First-principles data

According to revPBE, the (11-20) surface of ordered Cs<sub>0.5</sub>Rb<sub>0.5</sub>I [R-3m, No. 166] (5.4 Å slab) has a valence band maximum below the vacuum level of 5.0 eV.

According to HSE, the (001) surface of LiGaO<sub>2</sub> (lithium gallium oxide) [I4<sub>1</sub>/amd, No. 141] (4.3 Å slab) has a valence band maximum below the vacuum level of 6.9 eV.

According to r²SCAN, the (11-20) surface of BGaN<sub>2</sub> [P3m1, No. 156] (5.7 Å slab) has a valence band maximum below the vacuum level of 5.4 eV.

At the r²SCAN level, the (100) surface of ordered Al<sub>0.5</sub>Ga<sub>0.5</sub>N [P-4m2, No. 115] (7.9 Å slab) shows a valence band maximum below the vacuum level of 5.7 eV.

At the r²SCAN+SOC level, the (110) surface of BF<sub>4</sub>InTe [F-43m, No. 216] (5.4 Å slab) (remark: doubtful: the cells may differ in a second way, such as a distortion that only some of them made, so their differences needn't come from the stated change) shows a valence band maximum below the vacuum level of 8.1 eV.

At the GGA-PBEsol level, the (11-20) surface of AlAsGa<sub>2</sub>P<sub>2</sub> [P3m1, No. 156] (5.9 Å slab) shows a valence band maximum below the vacuum level of 5.4 eV.

At the LAK level, a (001)-oriented film of SrTe (strontium telluride) (thickness ~13 Å, Ca replacing the outermost Sr atoms) shows a valence band maximum below the vacuum level of 5.2 eV.

According to r²SCAN, a free-standing 2D crystal of α-mercurous molybdate (2 monolayers) has a valence band maximum below the vacuum level of 7.1 eV.

At the LDA level, a free-standing 2D crystal of CdI<sub>4</sub>Pb [P2/m, No. 10] (layer count 1) shows a valence band maximum below the vacuum level of 6.3 eV.

According to rev-vdW-DF2, a free-standing 2D crystal of BiSbTe<sub>3</sub> [R3m, No. 160] (2 monolayers) (remark: doubtful) has a valence band maximum below the vacuum level of 5.1 eV.

According to r²SCAN+D3(BJ), a free-standing 2D crystal of rhombohedral indium monoselenide (2 monolayers) has a valence band maximum below the vacuum level of 5.9 eV.

According to HSEsol, a free-standing 2D crystal of BiSbSe<sub>3</sub> [R3m, No. 160] (layer count 1) (remark: doubtful) has a valence band maximum below the vacuum level of 6.1 eV.

At the GGA-PBEsol level, the (100) surface of ordered Zr<sub>0.5</sub>Hf<sub>0.5</sub>Se<sub>2</sub> [I-4m2, No. 119] (7.9 Å slab) shows a valence band maximum below the vacuum level of 5.4 eV.

At the r²SCAN level, the (11-20) surface of Li<sub>2</sub>N<sub>2</sub>Sn [P-3m1, No. 164] (4.9 Å slab) shows a valence band maximum below the vacuum level of 4.4 eV.

According to GGA-PBE, the (010) surface of Ge<sub>4</sub>Se<sub>2</sub>SnTe<sub>3</sub> [Cm, No. 8] (6.2 Å slab) has a valence band maximum below the vacuum level of 4.6 eV.

According to r²SCAN+D3(BJ), a sheet of SiS2 [P42/nmc] (2 layers) has a valence band maximum below the vacuum level of 5.9 eV.

At the LDA level, a free-standing 2D crystal of Bi<sub>2</sub>Sb<sub>2</sub>Se<sub>3</sub>Te<sub>3</sub> (remark: doubtful) shows a valence band maximum below the vacuum level of 5.6 eV.

According to PBEsol+D3(BJ), the (11-20) surface of AlBN<sub>2</sub> [P3m1, No. 156] (10.0 Å slab) has a valence band maximum below the vacuum level of 5.1 eV.

According to r²SCAN, the (11-20) surface of Cd<sub>2</sub>MgTe<sub>3</sub> [P3m1, No. 156] (9.3 Å slab) has a valence band maximum below the vacuum level of 5.8 eV.

At the PW91 level, a sheet of YInSSe2 (remark: doubtful) shows a valence band maximum below the vacuum level of 6.9 eV.

At the PBE0@PBE level, a free-standing 2D crystal of ordered ZrS<sub>0.5</sub>Se<sub>1.5</sub> [Cm, No. 8] (3 monolayers) shows a valence band maximum below the vacuum level of 6.5 eV.

According to PBE0@PBE, the (100) surface of Ge<sub>3</sub>Si<sub>2</sub>Sn [I-4m2, No. 119] (6.1 Å film with H-terminated surfaces) has a valence band maximum below the vacuum level of 5.2 eV.

According to HSE, a sheet of AlN has a valence band maximum below the vacuum level of 6.1 eV.

According to r²SCAN, the (11-20) surface of ordered Sc<sub>0.5</sub>In<sub>0.5</sub>N [P3m1, No. 156] (7.1 Å slab) has a valence band maximum below the vacuum level of 4.7 eV.

According to GGA-PBE, the (100) surface of ordered Hf<sub>0.5</sub>Zr<sub>0.5</sub>O<sub>2</sub> [Pmmn, No. 59] (7.1 Å slab) has a valence band maximum below the vacuum level of 5.8 eV.

According to HSE03, the (100) surface of O'3-sodium nickelate [C2/m, No. 12] (7.5 Å slab) (remark: doubtful: this k-mesh is coarse for a metal) has a valence band maximum below the vacuum level of 6.9 eV.

At the r²SCAN level, the (11-20) surface of As<sub>4</sub>CdGa<sub>4</sub>S [R3m, No. 160] (4.0 Å slab) shows a valence band maximum below the vacuum level of 5.6 eV.

According to optB88-vdW, the (11-20) surface plane of KLuF4 [R-3m, #166] (t_film = 3.9 Å) has a valence band maximum below the vacuum level of 7.5 eV.

At the HSE06@PBE level, a free-standing 2D crystal of 2H-tin(IV) sulfide (3 monolayers) shows a valence band maximum below the vacuum level of 7.2 eV. As measured, SnS2 (P-3m1) has an ionisation energy of 6.54 eV.

At the HSE06@PBE level, a sheet of GeBiSbTe4 [P21/m] (2 layers) shows a valence band maximum below the vacuum level of 4.8 eV.

According to GGA-PBE, the (11-20) surface of ordered Si<sub>0.25</sub>Ge<sub>0.75</sub> [P3m1, No. 156] (4.0 Å film with H-terminated surfaces) has a valence band maximum below the vacuum level of 5.5 eV.

According to GGA-PBE, the (010) surface of TiO2-II [Pbcn] (5.5 Å film) has a valence band maximum below the vacuum level of 7.4 eV. Measurements on TiO2 (anatase, I41/amd) find an ionisation energy of 7.3 eV (valence band maximum relative to vacuum).